Calculated properties

* scandium niobate (C2/m): r2SCAN meta-GGA Sc-projected mean phonon frequency 293 1/cm, Nb-projected mean phonon frequency 263 1/cm, O-projected mean phonon frequency 428 1/cm
* CaAg2TiS4 (I-42m): r2SCAN meta-GGA average LO phonon energy 35 meV